First-principles data

free-standing Hf0.5Zr0.5O2 slab (parent phase: monoclinic P21/c, orientation: (101), cation layers: 5), layered order with Hf and Zr each on every other plane, no surface passivation / r²SCAN+rVV10 (remark: this method missed its lab check) / change from the bulk in the spacing between cation layers 1 and 2 (counted from the face with the higher vacuum level): -19.2 % / change from the bulk in the spacing between cation layers 2 and 3 (counted from the face with the higher vacuum level): 10.6 % / change from the bulk in the spacing between cation layers 3 and 4 (counted from the face with the higher vacuum level): 22.7 % / change from the bulk in the spacing between cation layers 4 and 5 (counted from the face with the higher vacuum level): -31.7 %
amorphous GaZnO_x (Ga/Zn = 1/5), O atom (bonded to 1 Ga and 2 Zn; 3.03 Å from the defect) at an O vacancy (charge 0; the missing O was bonded to 4 Zn; nearest metals Zn at 1.6 Å, Zn at 1.7 Å, Zn at 1.7 Å, Zn at 1.9 Å and Zn at 3.7 Å) / LAK on r²SCAN geometries (remark: such values missed their lab check; a learned potential made the glass) / quadrupole coupling C_Q of ¹⁷O: 3.16 MHz
SiO2 (amorphous, OH surface density 4.1/nm²), etch step (*O)2SiF2 + H(g) → (*O)SiF2• + *OH (H• breaking the Si-O back bond, from the O side; once the site has reacted with 1 HF), reactant geometry around one Si of the site: r(Si-F) = 1.57, 1.58 Å, r(Si-O) = 1.60, 1.61 Å, the 1.61 Å bond dissociates, in-plane cell area 1.45 nm² / transition-state theory on HSE06-D3(BJ)//r²SCAN+rVV10 with a ωB97M-V cluster correction (remark: r2SCAN+rVV10 missed its lab check on barriers; a lower path may exist; one patch of a glass that a learned potential made; one site of one small amorphous model; semilocal DFT tends to lower or remove radicals' barriers; the surface is metastable, as it has a lower form) / log10 of the rate of crossing the barrier in s⁻¹ (from the gas at 1 Torr, per free site, 25 °C): -24.0 / log10 of the rate of crossing the barrier in s⁻¹ (from the gas at 1 Torr, per free site, 250 °C): -11.5 / log10 of the rate of crossing the barrier in s⁻¹ (from the gas at 1 Torr, per free site, 600 °C): -4.9
dimethylamine, (CH3)2NH, on the bare W (110) face, coverage 0.88 × 10¹⁴ cm⁻², molecular state / r²SCAN+rVV10 / net Bader charge on the adsorbate: 0.02 e / work function change on adsorption: -0.98 eV
Σ3 (110) twist grain boundary in fluorite NiSi2 / GGA-PBEsol (remark: not checked against measurements) / grain boundary energy: 0.552 J/m²
wurtzite GaN (P63mc), B on Ga's site next to interstitial H, charge +1, Cs symmetry, local vibrational mode: the 9th highest of 13, mostly of atoms other than the defect's H and B, in a phonon gap / r²SCAN (remark: its lab check passed, but had no case like this) / harmonic wavenumber: 492 cm-1
the gas-phase reaction CH3NHCN → CH2NCN + H2 / ωB97M(2)//PBE0-D3(BJ) (remark: not checked against measurements) / reaction enthalpy at 298 K: 127.2 kJ/mol
substrate-free HfO2 film with a thickness of 5 cation layers, cut parallel to the (111) plane of the polar Pca21 crystal, polar axis along c, under -3% biaxial strain, 1 OH⁻ adsorbed on the positive surface and 1 H⁺ on the negative surface per 42 Å² cell / r²SCAN on r²SCAN+rVV10 geometries (remark: not checked against measurements; rough, as the bare film leaves this phase) / energy change from the bare film (per pair of charges put on the faces, taking up H2O, negative if favorable): -1.863 eV
the aqueous cleavage of the Si-N bond of Si(NH2)3-NH2 (a cluster model of silicon nitride) by water (helped by NH3), 3 further explicit waters, etchant at 1 mol/L, associative path / ωB97M-V/SMD//B3LYP-D4 (remark: this method missed its lab check) / electronic energy of the third transition state relative to the separated reactants (Si-N breaks): -64.0 kJ/mol / electronic energy of the product complex relative to the separated reactants: -114.7 kJ/mol
the D513 Ni2Al3(11-20) / 7.4 Cl atoms per nm² / D513 Ni2Al3(11-20) junction, listed from the bottom up, close-packed rows parallel / r²SCAN (remark: this method missed its lab check; an idealized interface; a lower structure may exist) / work of separation (at the weakest cut): 0.84 J/m²
CoSi2 (Fm-3m), fluorite-type structure, in tension along [221], other stresses relaxed / RPBE (remark: not checked against measurements; the structure may change to another form before the highest stress; the functionals may not fail in the same way) / engineering tensile strain at the peak stress: 27.5 %
a-InGaZnO (In:Ga:Zn = 1:1:4), O atom (bonded to 1 Ga and 2 Zn; to 1 Ga and 3 Zn without the defect; 3.21 Å from the defect) at an O vacancy holding one H (charge -1; as H on metal; the missing O was bonded to 4 Zn; nearest metals Zn at 1.9 Å, Zn at 2.1 Å, Zn at 2.1 Å, Zn at 2.8 Å and Zn at 3.0 Å) / r²SCAN (remark: such values missed their lab check; a learned potential made the glass; it may ionize in a larger cell; metals trap two of the electrons, and in HSE06 such forms are almost never as stable as charge +1) / quadrupole coupling C_Q of ¹⁷O: 4.13 MHz / field-gradient asymmetry η: 0.53
the reaction CHCHCO* → C2H2* + CO* on Rh(211) / rev-vdW-DF2 (remark: this method missed its lab check) / activation barrier from the adsorbed reactant: 0.44 eV
F at the asymmetric 52.2° grain boundary (3 -4 0)/(2 -11 10) (Σ75) in fcc Cu, lowest arrangement found, 8.34 solute atoms per nm² / LAK + Landauer transport (remark: the same calculation in r2SCAN missed its lab check on pure metals' clean boundaries; the solute changed the boundary's structure) / specific resistance added to the clean boundary's: 1.001 fΩ m² / specific resistance: 1.20 fΩ m² / mean electron reflection probability: 58.4 % / Landauer conductance per area: 0.4853 ×10¹⁵ S/m²
an N vacancy near the interface of Si3N4 on the polar faces of GaN, 1.4 Å into the amorphous Si3N4 from interface 2, the N face, (000-1), of GaN against Si3N4, total charge +1, reaction: the N vacancy + H2 → 2 H on its cations / HSE (remark: one path at one site in one model; the bonds that change differ from those named; not checked against measurements) / reverse barrier: 1.17 eV
a-InGaZnO (In:Ga:Zn = 4:1:1), O atom (bonded to 4 In; 3.15 Å from the defect) at an O vacancy holding one H (charge -1; as H on metal; the missing O was bonded to 4 In; nearest metals In at 1.8 Å, In at 2.0 Å, In at 2.6 Å, In at 2.8 Å and In at 3.4 Å) / LAK on r²SCAN geometries (remark: such values missed their lab check; a learned potential made the glass; it may ionize in a larger cell; metals trap two of the electrons, and in HSE06 such forms are almost never as stable as charge +1) / quadrupole coupling C_Q of ¹⁷O: 2.25 MHz
gaseous GaBr3(NHMe2)⁺, doublet, cation of: tribromo(dimethylamine)gallium / ωB97X-D3(BJ) / shortest Ga-Br distance (center to ligand): 2.226 Å / longest Ga-Br distance (center to ligand): 2.363 Å / Ga-N distance: 1.987 Å / smallest Br-Ga-Br angle: 76 degrees / largest Br-Ga-Br angle: 125 degrees / smallest Br-Ga-N angle: 106 degrees
reaction Ti(Cp)* → Ti(cyclo[CCHCHCHCH])* + H* on Si-terminated C49-TiSi2(021) (axes a < c < b) / r²SCAN+rVV10//rev-vdW-DF2 (remark: this method puts whole depositions too far uphill) / reaction energy (each species adsorbed separately): 0.26 eV
H3PO4 + SiH(OH)(SiH3)2 → P(O)(OH)2(OSiH(OH)(SiH3)) + SiH4 in water, un-ionized molecules at 1 M in pure water, without explicit solvation / PBE0-D3(BJ)/SMD//B3LYP-D4 (remark: checked against only a few measurements) / Gibbs energy of reaction at 25 °C: -83.9 kJ/mol
Al(CH3)Cp adsorbed on Al-terminated θ-CuAl2(001) / optB88-vdW//rev-vdW-DF2 (remark: the same calculation in rev-vdW-DF2 missed its lab check; a bond is so stretched that an adsorbate may be little more than its pieces) / formation energy (against Al(s), CH4(g) and H2(g)): 5.36 eV
amorphous InGaO_x (In/Ga = 3/1), O atom (bonded to 3 In at 2.05 to 2.13 Å), quenched structure 4, no defects / LAK on r²SCAN geometries (remark: such values missed their lab check; a learned potential made the glass) / quadrupole coupling C_Q of ¹⁷O: 5.22 MHz
polar orthorhombic (Pca21) Hf0.5Zr0.5O2 with Sc on 12.5% of the cation sites and Nb on 12.5% of the cation sites, stress-free, one quasi-random Hf12Zr12Sc4Nb4O64 cell, uniform polarization reversal with the polar and spacer layers swapping roles / r²SCAN+rVV10 (remark: not checked against measurements) / energy of the reversed state relative to the start, with the dopants left in place: 1.9 meV per formula unit / spontaneous polarization (half the charge switched along c): 54.8 μC/cm²
isolated system of one neutral carbon atom and one neutral hafnium atom, most stable electronic state found within the spin-unrestricted approach / scalar-relativistic r²SCAN / net number of unpaired spins (0.2 Å apart): 2 / net number of unpaired spins (0.4 Å apart): 2 / net number of unpaired spins (0.45 Å apart): 2 / net number of unpaired spins (0.5 Å apart): 2 / net number of unpaired spins (0.7 Å apart): 2 / net number of unpaired spins (0.8 Å apart): 2
amorphous InGaZnO4 cooled from the melt at 3 K/ps, In atom (bonded to 5 O at 2.10 to 2.20 Å), quenched structure 5, no defects / HSE06 on r²SCAN geometries (remark: such values missed their lab check, which had only other elements; a learned potential made the glass) / quadrupole coupling C_Q of ¹¹⁵In: -139 MHz